Relaxed structures from a DFT study of B substituting for Si at the metastable form of the coincidence interface of Si-terminated NiSi2(111) with N-terminated TiN(111)

They can include metastable forms and reference structures, such as a clean host or a free molecule. Learned potentials proposed many of the starting structures, and made any amorphous part.

A periodic cell (BN48Ni36Si71Ti36), relaxed in r2SCAN with the first 45 atoms held:
192
Lattice="9.52 3.2978 0 -7.616 6.5957 0 -0.0978 -0.2688 24.8727" pbc="T T T"
Ti 0.23 1.734 19.207
Ti 2.212 3.739 19.192
Ti -0.53 4.455 19.18
Ti 3.134 1.023 19.334
Ti -2.58 2.3 19.33
Ti -3.425 4.989 19.309
Ti -6.394 5.539 19.324
Ti 4.136 5.991 19.331
Ti 1.374 6.605 19.339
Ti 7.956 2.834 19.395
Ti 5.018 3.283 19.395
Ti -1.523 7.114 19.366
N 4.733 1.567 20.428
N 1.815 2.122 20.371
N -0.968 2.896 20.363
N 6.617 3.94 20.432
N 1.079 4.915 20.362
N 0.097 7.712 20.428
N 0.018 0.171 20.532
N 3.673 4.339 20.528
N -1.768 5.422 20.497
N -3.869 3.402 20.581
N -4.79 5.954 20.581
N 2.978 7.175 20.591
Si -5.063 4.414 21.464
Si 0.92 1.249 21.676
Si -1.271 4.122 21.666
Si 2.285 4.577 21.665
Si 6.45 4.294 22.107
Si 0.495 7.688 22.103
Si -3.096 7.839 22.106
Ni -3.22 3.271 22.644
Ni -4.995 6.576 22.648
Ni 2.54 6.683 22.647
Ni 0.652 3.313 22.863
Ni 8.339 3.252 22.881
Ni 4.474 3.402 22.885
Ni -1.339 6.583 22.905
Si -1.232 2.18 23.397
Si 2.574 2.246 23.407
Si 0.606 5.511 23.41
Si 6.363 2.216 23.459
Si -3.17 5.428 23.485
Si 4.391 5.565 23.486
Si 2.633 8.836 23.491
Si -3.116 3.568 0.081
Si -4.952 6.851 0.084
Si 2.639 6.919 0.084
Si 0.732 3.584 0.204
Si 4.505 3.629 0.221
Si 8.401 3.584 0.218
Si -1.204 6.835 0.236
Ni 2.644 2.432 0.937
Ni -1.215 2.496 0.929
Ni 6.438 2.491 0.934
Ni 0.758 5.814 0.944
Ni -3.107 5.734 0.993
Ni 4.508 5.822 0.991
Ni 2.678 9.078 0.999
Si 0.713 1.395 1.698
Si -1.165 4.683 1.7
Si 2.622 4.66 1.689
Si 6.419 4.699 1.707
Si -3.077 7.953 1.712
Si 0.74 7.996 1.719
Si -4.989 4.679 1.784
Si -1.208 2.487 3.263
Si 2.621 2.453 3.267
Si 6.421 2.491 3.28
Si -3.115 5.756 3.303
Si 0.715 5.794 3.274
Si 4.504 5.796 3.299
Si 2.63 9.069 3.309
Ni 0.692 1.389 4.025
Ni 2.601 4.646 4.009
Ni -1.185 4.684 4.028
Ni 6.414 4.697 4.042
Ni -3.087 7.954 4.048
Ni -5.007 4.672 4.134
Ni 0.704 7.994 4.063
Si 0.696 3.573 4.838
Si 4.516 3.572 4.797
Si 8.312 3.6 4.844
Si 2.593 6.842 4.83
Si -5.024 6.89 4.838
Si -3.085 3.588 4.87
Si -1.188 6.868 4.85
Si 0.666 1.387 6.401
Si 2.586 4.633 6.374
Si -1.202 4.678 6.401
Si 6.401 4.707 6.402
Si -3.111 7.954 6.399
Si 0.694 7.976 6.416
Si -5.035 4.663 6.456
Ni 0.669 3.572 7.138
Ni 4.514 3.562 7.071
Ni 8.286 3.611 7.146
Ni 2.576 6.798 7.108
Ni -5.052 6.891 7.127
Ni -3.096 3.604 7.186
Ni -1.193 6.855 7.162
Si 6.402 2.48 7.937
Si 4.5 5.762 7.949
Si 2.568 8.999 7.921
Si 2.595 2.502 7.981
Si 0.704 5.74 8.047
Si -3.15 5.813 7.969
Si -1.23 2.497 8.101
Si 4.562 3.571 9.485
Si -5.198 6.916 9.53
Si 0.614 3.587 9.553
Si 8.21 3.65 9.605
Si 2.575 6.724 9.608
Si -1.25 6.871 9.558
Si -3.227 3.744 9.659
Ni 2.364 8.886 10.125
Ni 0.601 1.407 10.202
Ni 6.409 2.428 10.175
Ni 2.668 2.704 10.245
Ni 4.563 5.694 10.174
Ni -3.243 6.013 10.214
Ni 0.538 5.72 10.307
Ni -1.43 2.639 10.408
Si 4.538 1.642 11.263
Si 6.422 4.435 11.309
Si -1.51 4.938 11.298
Si 0.439 7.826 11.267
B -4.097 6.078 11.815
Si 2.242 3.839 12.182
Si -6.525 5.495 12.167
Si 0.242 1.705 12.265
Si 4.212 6.08 12.252
N -4.88 6.028 12.931
N 4.706 1.66 13.035
N 6.624 3.953 13.045
N -1.821 5.379 13.012
N 3.002 7.226 13.046
N 0.129 7.738 13.027
N 0.134 0.089 13.12
N 1.796 2.294 13.105
N 3.69 4.517 13.064
N 1.086 4.865 13.116
N -0.868 2.655 13.222
N -3.927 3.264 13.222
Ti 6.357 2.188 14.145
Ti -0.268 6.047 14.115
Ti -2.242 3.793 14.175
Ti -3.075 6.609 14.245
Ti -1.369 1.065 14.332
Ti 3.544 2.715 14.333
Ti 1.643 0.627 14.446
Ti 0.606 3.355 14.415
Ti 5.401 4.892 14.361
Ti 2.499 5.553 14.417
Ti 1.555 8.273 14.379
Ti -5.035 4.412 14.461
N 5.09 3.268 15.55
N -0.647 4.433 15.514
N -3.437 4.956 15.529
N -1.543 7.149 15.458
N 3.246 1.092 15.554
N 0.321 1.651 15.587
N -2.554 2.192 15.552
N 7.913 2.751 15.554
N 2.252 3.864 15.572
N -6.336 5.534 15.586
N 4.126 6.062 15.608
N 1.257 6.64 15.555
Ti -1.901 5.497 16.733
Ti 0.03 -0.002 16.818
Ti 4.77 1.641 16.789
Ti 1.946 2.209 16.801
Ti -0.955 2.74 16.785
Ti -3.804 3.302 16.807
Ti 6.651 3.839 16.834
Ti 3.823 4.436 16.824
Ti 0.967 4.995 16.785
Ti -4.723 6.056 16.808
Ti 2.878 7.204 16.841
Ti 0.014 7.711 16.789
N 1.589 0.551 18.031
N -1.319 1.114 18.047
N 3.535 2.712 18.046
N 0.641 3.313 17.957
N -2.212 3.883 18.011
N 2.567 5.513 18.033
N -0.285 6.101 18.032
N 6.353 2.202 18.112
N -5.06 4.418 18.072
N 5.395 4.939 18.079
N -3.131 6.602 18.057
N 1.574 8.276 18.08

A slab (BN48Ni36Si71Ti36), relaxed in r2SCAN with the first 45 atoms held:
192
Lattice="9.52 3.2978 0 -7.616 6.5957 0 0 0 37.06" pbc="T T F"
Ti 0.23 1.734 12.432
Ti 2.212 3.739 12.417
Ti -0.53 4.455 12.404
Ti -3.425 4.989 12.533
Ti -6.394 5.539 12.548
Ti -2.58 2.3 12.554
Ti 7.956 2.834 12.62
Ti 5.018 3.283 12.619
Ti 4.136 5.991 12.556
Ti 1.374 6.605 12.563
Ti -1.523 7.114 12.591
Ti -4.482 7.619 12.559
N 1.815 2.122 13.595
N -0.968 2.896 13.588
N 1.079 4.915 13.586
N 6.617 3.94 13.657
N -1.768 5.422 13.721
N 0.097 7.712 13.653
N -2.883 8.163 13.653
N 0.018 0.171 13.757
N -3.869 3.402 13.806
N 3.673 4.339 13.753
N -4.79 5.954 13.805
N 2.978 7.175 13.816
Si -5.063 4.414 14.689
Si 0.92 1.249 14.901
Si -1.271 4.122 14.89
Si 2.285 4.577 14.89
Si 6.45 4.294 15.331
Si 0.495 7.688 15.328
Si -3.096 7.839 15.33
Ni -3.22 3.271 15.869
Ni -4.995 6.576 15.873
Ni 2.54 6.683 15.871
Ni 0.652 3.313 16.087
Ni 8.339 3.252 16.106
Ni 4.474 3.402 16.109
Ni -1.339 6.583 16.13
Si -1.232 2.18 16.622
Si 2.574 2.246 16.631
Si 0.606 5.511 16.635
Si 6.363 2.216 16.683
Si -3.17 5.428 16.709
Si 4.391 5.565 16.71
Si 2.633 8.836 16.715
B -3.486 4.96 6.136
N -3.762 3.537 6.446
N -2.117 5.432 6.442
N 1.942 2.173 6.483
N 6.664 3.888 6.505
N 3.835 4.443 6.494
N 0.926 4.96 6.479
N -4.578 5.907 6.455
N -7.577 6.582 6.497
N -0.026 7.692 6.507
N -0.956 2.759 6.551
N 2.875 7.165 6.568
N -2.842 8.246 6.574
Ti -0.373 6.032 7.248
Ti 0.674 3.277 7.321
Ti 5.421 5.02 7.261
Ti 2.506 5.494 7.344
Ti -5.98 7.118 7.262
Ti -1.226 1.077 7.351
Ti 6.361 2.252 7.383
Ti 3.511 2.805 7.35
Ti 1.549 8.234 7.364
Ti -2.112 3.765 7.568
Ti -3.138 6.743 7.58
Ti 4.322 7.665 7.579
N 0.34 1.637 8.792
N 7.935 2.769 8.835
N 5.087 3.323 8.842
N 2.238 3.853 8.793
N -0.627 4.426 8.801
N -6.334 5.512 8.847
N 6.964 5.51 8.828
N 4.139 6.056 8.845
N 1.263 6.614 8.823
N -1.571 7.155 8.846
N -4.432 7.684 8.833
N -3.482 4.959 8.95
Ti 1.927 2.185 9.987
Ti -0.926 2.734 10.015
Ti 3.823 4.432 10.012
Ti 0.949 4.965 9.974
Ti -7.597 6.587 10.021
Ti 4.779 1.676 10.097
Ti -3.815 3.321 10.092
Ti 6.658 3.891 10.061
Ti -1.902 5.515 10.065
Ti -4.738 6.042 10.097
Ti 2.837 7.166 10.078
Ti 0.011 7.72 10.064
N 0.651 3.307 11.18
N 2.56 5.493 11.249
N 1.574 0.554 11.254
N 6.359 2.221 11.344
N 3.509 2.719 11.269
N -2.207 3.869 11.252
N -5.082 4.404 11.313
N 8.212 4.417 11.273
N 5.383 4.941 11.301
N -0.262 6.097 11.263
N -3.143 6.614 11.305
N 1.581 8.28 11.304
Si -3.194 3.301 18.177
Si -5.026 6.581 18.18
Si 2.566 6.65 18.178
Si 0.658 3.311 18.301
Si 8.323 3.319 18.314
Si 4.431 3.362 18.315
Si -1.273 6.561 18.331
Ni -1.292 2.23 19.027
Ni 2.574 2.167 19.031
Ni 6.362 2.218 19.013
Ni 0.692 5.538 19.032
Ni -3.178 5.468 19.088
Ni 4.434 5.554 19.085
Ni 2.601 8.812 19.081
Si 0.647 1.127 19.787
Si -1.234 4.419 19.793
Si 2.556 4.393 19.795
Si 6.345 4.423 19.797
Si -3.146 7.686 19.812
Si 0.667 7.724 19.796
Si -5.062 4.415 19.866
Si -1.26 2.225 21.355
Si 2.581 2.191 21.359
Si 6.363 2.217 21.355
Si -3.167 5.496 21.392
Si 0.673 5.525 21.357
Si 4.456 5.531 21.388
Si 2.576 8.808 21.383
Ni 0.654 1.128 22.114
Ni -1.227 4.431 22.125
Ni 2.563 4.386 22.129
Ni 6.36 4.415 22.132
Ni 0.649 7.724 22.126
Ni -5.067 4.416 22.211
Ni -3.132 7.695 22.159
Si -3.138 3.323 22.907
Si 0.652 3.313 22.92
Si 4.471 3.302 22.928
Si 8.275 3.323 22.893
Si -5.059 6.627 22.938
Si 2.538 6.595 22.911
Si -1.23 6.615 22.958
Si 0.67 1.122 24.463
Si -5.071 4.42 24.519
Si -1.249 4.438 24.479
Si 2.561 4.387 24.48
Si 6.364 4.424 24.467
Si -3.135 7.703 24.51
Si 0.651 7.713 24.466
Ni -3.144 3.335 25.2
Ni 0.637 3.304 25.235
Ni 4.483 3.309 25.245
Ni 8.293 3.325 25.188
Ni -5.058 6.637 25.25
Ni 2.513 6.58 25.202
Ni -1.223 6.616 25.3
Si -1.311 2.232 26.042
Si 4.457 5.542 25.989
Si 2.593 8.779 26.006
Si 2.581 2.214 26.075
Si 6.397 2.233 26.068
Si -3.18 5.53 26.061
Si 0.65 5.488 26.127
Si 0.573 3.174 27.515
Si 8.37 3.367 27.463
Si -3.228 3.399 27.635
Si 4.528 3.388 27.633
Si 2.475 6.534 27.615
Si -1.216 6.632 27.691
Si -5.142 6.71 27.77
Ni 4.423 5.62 28.208
Ni 2.496 8.694 28.224
Ni -1.454 2.233 28.314
Ni 2.639 2.379 28.328
Ni -3.155 5.619 28.286
Ni 6.485 2.293 28.36
Ni 0.608 5.341 28.445
Ni 0.597 1.145 28.819
Si -3.127 7.781 29.045
Si -1.415 4.42 29.139
Si 0.687 7.577 29.119
Si 2.687 4.521 29.289
Si 6.193 4.522 29.297
Si 8.353 3.352 29.906
Si 0.66 3.204 29.959
Si 4.443 5.435 30.623

A slab (BN48Ni36Si71Ti36), relaxed in r2SCAN with the first 45 atoms held:
192
Lattice="9.52 3.2978 0 -7.616 6.5957 0 0 0 37.06" pbc="T T F"
Ti 0.23 1.734 12.432
Ti 2.212 3.739 12.417
Ti -0.53 4.455 12.404
Ti -3.425 4.989 12.533
Ti -6.394 5.539 12.548
Ti -2.58 2.3 12.554
Ti 7.956 2.834 12.62
Ti 5.018 3.283 12.619
Ti 4.136 5.991 12.556
Ti 1.374 6.605 12.563
Ti -1.523 7.114 12.591
Ti -4.482 7.619 12.559
N 1.815 2.122 13.595
N -0.968 2.896 13.588
N 1.079 4.915 13.586
N 6.617 3.94 13.657
N -1.768 5.422 13.721
N 0.097 7.712 13.653
N -2.883 8.163 13.653
N 0.018 0.171 13.757
N -3.869 3.402 13.806
N 3.673 4.339 13.753
N -4.79 5.954 13.805
N 2.978 7.175 13.816
Si -5.063 4.414 14.689
Si 0.92 1.249 14.901
Si -1.271 4.122 14.89
Si 2.285 4.577 14.89
Si 6.45 4.294 15.331
Si 0.495 7.688 15.328
Si -3.096 7.839 15.33
Ni -3.22 3.271 15.869
Ni -4.995 6.576 15.873
Ni 2.54 6.683 15.871
Ni 0.652 3.313 16.087
Ni 8.339 3.252 16.106
Ni 4.474 3.402 16.109
Ni -1.339 6.583 16.13
Si -1.232 2.18 16.622
Si 2.574 2.246 16.631
Si 0.606 5.511 16.635
Si 6.363 2.216 16.683
Si -3.17 5.428 16.709
Si 4.391 5.565 16.71
Si 2.633 8.836 16.715
N 0.004 0.007 6.516
N 4.776 1.659 6.526
N 1.918 2.204 6.501
N -0.951 2.757 6.5
N -3.806 3.308 6.519
N 6.666 3.854 6.528
N 3.822 4.407 6.516
N 0.964 4.966 6.5
N -1.897 5.514 6.512
N -4.75 6.054 6.518
N 2.866 7.162 6.52
N 0.007 7.716 6.527
Ti 1.592 0.562 7.322
Ti -1.262 1.108 7.331
Ti 3.501 2.761 7.33
Ti 0.643 3.31 7.298
Ti -2.212 3.862 7.318
Ti -5.069 4.409 7.335
Ti 5.408 4.958 7.342
Ti 2.549 5.506 7.323
Ti -0.311 6.06 7.326
Ti -3.167 6.612 7.337
Ti 1.592 8.253 7.343
Ti 6.355 2.21 7.362
N 0.315 1.655 8.839
N 2.24 3.852 8.838
N -0.625 4.42 8.835
N -2.549 2.211 8.867
N 7.933 2.769 8.886
N 5.084 3.298 8.885
N -3.481 4.961 8.879
N -6.343 5.509 8.883
N 4.133 6.053 8.883
N 1.289 6.623 8.866
N -1.567 7.162 8.881
N -4.426 7.69 8.865
Ti 0.004 0.01 10.014
Ti 1.914 2.192 9.978
Ti -0.959 2.765 9.973
Ti -3.813 3.312 10.034
Ti 3.82 4.407 10.013
Ti 0.976 4.97 9.973
Ti -1.896 5.514 9.998
Ti -4.751 6.047 10.035
Ti 2.873 7.166 10.043
Ti 6.653 3.864 10.066
Ti 0.024 7.722 10.062
Ti -2.845 8.24 10.06
N 1.581 0.55 11.249
N 0.642 3.308 11.178
N -2.216 3.877 11.239
N 2.562 5.499 11.249
N 6.355 2.213 11.346
N 3.509 2.709 11.268
N -5.07 4.408 11.297
N 8.212 4.427 11.269
N 5.385 4.946 11.3
N -0.27 6.092 11.258
N -3.146 6.6 11.29
N 1.592 8.277 11.301
Si -3.194 3.298 18.179
Si -5.031 6.58 18.18
Si 2.566 6.651 18.181
Si 0.655 3.312 18.301
Si 8.318 3.317 18.313
Si 4.424 3.36 18.317
Si -1.276 6.562 18.331
Ni -1.29 2.227 19.024
Ni 2.562 2.166 19.034
Ni 6.355 2.217 19.012
Ni 0.688 5.542 19.027
Ni -3.18 5.466 19.078
Ni 4.433 5.552 19.089
Ni 2.596 8.815 19.08
Si 0.638 1.123 19.801
Si -1.236 4.416 19.784
Si 2.549 4.395 19.789
Si 6.347 4.42 19.795
Si -3.156 7.683 19.805
Si 0.662 7.727 19.794
Si -5.066 4.418 19.861
Si -1.257 2.219 21.356
Si 2.561 2.187 21.364
Si 6.359 2.214 21.356
Si -3.168 5.491 21.382
Si 0.671 5.524 21.353
Si 4.458 5.528 21.393
Si 2.566 8.809 21.385
Ni 0.636 1.116 22.144
Ni -1.225 4.427 22.107
Ni 2.557 4.385 22.117
Ni 6.372 4.41 22.128
Ni -3.15 7.686 22.142
Ni 0.644 7.722 22.122
Ni -5.07 4.422 22.2
Si -3.137 3.323 22.886
Si 0.648 3.309 22.928
Si 4.47 3.299 22.895
Si 8.265 3.307 22.946
Si -5.069 6.626 22.948
Si -1.241 6.612 22.934
Si 2.535 6.599 22.897
Si 0.638 1.114 24.512
Si -5.079 4.432 24.507
Si -1.235 4.42 24.462
Si 2.548 4.383 24.465
Si 6.39 4.41 24.47
Si -3.149 7.701 24.491
Si 0.638 7.715 24.476
Ni -3.136 3.334 25.163
Ni 0.641 3.309 25.249
Ni 4.487 3.302 25.187
Ni 2.52 6.587 25.181
Ni 8.266 3.3 25.28
Ni -5.069 6.636 25.274
Ni -1.241 6.607 25.254
Si 4.468 5.52 25.899
Si 2.565 2.256 26.045
Si -3.157 5.511 26.027
Si -1.266 2.212 26.051
Si 6.37 2.209 26.094
Si 0.645 5.482 26.085
Si 2.543 8.773 26.063
Si -3.139 3.337 27.538
Si 4.517 3.36 27.566
Si 2.511 6.541 27.555
Si -1.249 6.581 27.635
Si 0.612 3.232 27.722
Si -5.107 6.63 27.668
Si 8.328 3.306 27.764
Ni 4.476 5.572 28.084
Ni -1.357 2.216 28.297
Ni 2.658 2.401 28.306
Ni -3.163 5.504 28.29
Ni 2.535 8.616 28.334
Ni 6.339 2.201 28.385
Ni 0.636 5.463 28.367
Ni 0.747 1.073 28.861
Si -1.299 4.378 29.07
Si 0.6 7.645 29.073
Si 6.281 4.447 29.161
Si 2.657 4.545 29.167
Si -3.152 7.684 29.164
Si 4.554 7.597 29.312
B 2.527 1.092 29.746
Si -6.183 6.11 30.424
Si 4.515 5.455 30.511

A slab (BN48Ni36Si71Ti36), relaxed in r2SCAN with the first 45 atoms held:
192
Lattice="9.52 3.2978 0 -7.616 6.5957 0 0 0 37.06" pbc="T T F"
Ti 0.23 1.734 12.432
Ti 2.212 3.739 12.417
Ti -0.53 4.455 12.404
Ti -3.425 4.989 12.533
Ti -6.394 5.539 12.548
Ti -2.58 2.3 12.554
Ti 7.956 2.834 12.62
Ti 5.018 3.283 12.619
Ti 4.136 5.991 12.556
Ti 1.374 6.605 12.563
Ti -1.523 7.114 12.591
Ti -4.482 7.619 12.559
N 1.815 2.122 13.595
N -0.968 2.896 13.588
N 1.079 4.915 13.586
N 6.617 3.94 13.657
N -1.768 5.422 13.721
N 0.097 7.712 13.653
N -2.883 8.163 13.653
N 0.018 0.171 13.757
N -3.869 3.402 13.806
N 3.673 4.339 13.753
N -4.79 5.954 13.805
N 2.978 7.175 13.816
Si -5.063 4.414 14.689
Si 0.92 1.249 14.901
Si -1.271 4.122 14.89
Si 2.285 4.577 14.89
Si 6.45 4.294 15.331
Si 0.495 7.688 15.328
Si -3.096 7.839 15.33
Ni -3.22 3.271 15.869
Ni -4.995 6.576 15.873
Ni 2.54 6.683 15.871
Ni 0.652 3.313 16.087
Ni 8.339 3.252 16.106
Ni 4.474 3.402 16.109
Ni -1.339 6.583 16.13
Si -1.232 2.18 16.622
Si 2.574 2.246 16.631
Si 0.606 5.511 16.635
Si 6.363 2.216 16.683
Si -3.17 5.428 16.709
Si 4.391 5.565 16.71
Si 2.633 8.836 16.715
N 0.004 0.007 6.516
N 4.776 1.659 6.526
N 1.918 2.204 6.501
N -0.951 2.757 6.5
N -3.806 3.308 6.519
N 6.666 3.854 6.528
N 3.822 4.407 6.516
N 0.963 4.966 6.5
N -1.897 5.514 6.512
N -4.75 6.053 6.518
N 2.866 7.162 6.52
N 0.007 7.716 6.527
Ti 1.592 0.561 7.322
Ti -1.262 1.108 7.331
Ti 3.501 2.761 7.33
Ti 0.643 3.31 7.298
Ti -2.212 3.861 7.318
Ti -5.069 4.409 7.335
Ti 5.408 4.957 7.342
Ti 2.549 5.506 7.323
Ti -0.311 6.06 7.326
Ti -3.167 6.612 7.337
Ti 1.592 8.253 7.343
Ti 6.355 2.21 7.362
N 0.315 1.655 8.839
N 2.24 3.852 8.838
N -0.625 4.42 8.835
N -2.549 2.211 8.867
N 7.932 2.769 8.886
N 5.084 3.298 8.886
N -3.481 4.96 8.879
N -6.343 5.509 8.884
N 4.133 6.053 8.883
N 1.288 6.622 8.867
N -1.567 7.162 8.881
N -4.426 7.69 8.865
Ti 0.003 0.01 10.014
Ti 1.913 2.192 9.978
Ti -0.96 2.765 9.973
Ti -3.813 3.312 10.035
Ti 3.82 4.407 10.013
Ti 0.976 4.97 9.973
Ti -1.896 5.514 9.998
Ti -4.751 6.046 10.036
Ti 2.873 7.166 10.043
Ti 6.653 3.863 10.066
Ti 0.024 7.722 10.062
Ti -2.845 8.24 10.06
N 1.581 0.55 11.249
N 0.642 3.308 11.178
N -2.216 3.877 11.239
N 2.562 5.499 11.249
N 6.355 2.213 11.346
N 3.509 2.708 11.268
N -5.07 4.408 11.297
N 8.212 4.427 11.269
N 5.385 4.946 11.3
N -0.27 6.093 11.259
N -3.146 6.6 11.29
N 1.592 8.277 11.301
Si -3.19 3.297 18.176
Si -5.028 6.578 18.18
Si 2.567 6.647 18.177
Si 0.66 3.309 18.301
Si 8.322 3.315 18.314
Si 4.431 3.36 18.316
Si -1.272 6.559 18.33
Ni -1.287 2.226 19.029
Ni 2.574 2.163 19.033
Ni 6.361 2.213 19.016
Ni 0.693 5.537 19.031
Ni -3.178 5.463 19.079
Ni 4.438 5.553 19.085
Ni 2.597 8.808 19.078
Si 0.648 1.119 19.789
Si -1.234 4.416 19.789
Si 2.557 4.392 19.79
Si 6.347 4.42 19.797
Si -3.149 7.678 19.81
Si 0.665 7.72 19.8
Si -5.063 4.416 19.865
Si -1.256 2.22 21.357
Si 2.579 2.184 21.361
Si 6.358 2.21 21.358
Si -3.167 5.488 21.383
Si 0.677 5.522 21.355
Si 4.46 5.532 21.39
Si 2.569 8.802 21.382
Ni 0.654 1.114 22.122
Ni -1.226 4.43 22.118
Ni 2.571 4.385 22.121
Ni 6.364 4.412 22.132
Ni 0.641 7.717 22.135
Ni -5.073 4.423 22.207
Ni -3.142 7.676 22.155
Si -3.142 3.327 22.893
Si 0.656 3.307 22.894
Si 4.472 3.285 22.911
Si 8.273 3.314 22.902
Si 2.537 6.595 22.909
Si -5.062 6.622 22.965
Si -1.239 6.61 22.963
Si 0.67 1.106 24.473
Si -5.079 4.433 24.519
Si -1.238 4.44 24.466
Si 2.568 4.376 24.465
Si 6.369 4.414 24.46
Si -3.147 7.678 24.51
Si 0.644 7.709 24.477
Ni 0.658 3.295 25.195
Ni 4.49 3.274 25.217
Ni 8.286 3.319 25.208
Ni -3.144 3.35 25.179
Ni 2.517 6.579 25.206
Ni -5.073 6.625 25.31
Ni -1.232 6.609 25.317
Si 4.463 5.503 25.897
Si -1.284 2.244 25.98
Si 2.558 8.777 26.049
Si 2.58 2.221 26.094
Si 6.402 2.22 26.087
Si -3.169 5.545 26.1
Si 0.649 5.468 26.085
Si 0.585 3.226 27.489
Si -3.222 3.417 27.547
Si 8.353 3.431 27.508
Si 4.534 3.29 27.616
Si 2.481 6.532 27.605
Si -1.18 6.64 27.747
Si -5.19 6.694 27.849
Ni 4.463 5.505 28.072
Ni -1.429 2.343 28.233
Ni 2.48 8.617 28.312
Ni 2.602 2.361 28.381
Ni 0.655 5.435 28.397
Ni -3.193 5.592 28.377
Ni -1.095 8.842 28.393
B 0.652 7.577 28.699
Ni 0.513 1.093 28.871
Si -1.341 4.456 29.117
Si 4.457 7.604 29.13
Si -3.135 7.784 29.103
Si 6.302 4.496 29.196
Si 2.706 4.552 29.284
Si 0.702 3.175 29.947
Si 0.825 9.364 29.872
Si 4.521 5.581 30.526
